Calculated properties

the reaction Si2Cl6* → SiCl2SiCl3* + Cl* on Si-terminated CoSi2(111) precovered with 2.7 (EtCp) per nm² (1.49 nm² cell) was studied in rev-vdW-DF2 (remark: the barrier may be too high, as the path starts above the reactants' lowest state; the layer rearranges into a higher form than its reference, and a lower one may exist; the barrier may be too low, as DFT didn't follow the whole path), where its dTS(Si-Cl), breaking bond equals 2.66 Å, its imaginary frequency of the transition state (magnitude, rigid slab) equals 106 cm^-1, its Q_ads^TS (Bader, net) equals -0.77 e and its ZPE difference between transition state and initial state equals -0.06 eV.